Al2Cu5Zn (space group Cmmm), in the unit cell of Ni5ZnAl2 by HISS => density of states within about 0.2 eV of the Fermi level 0.171 states/eV per atom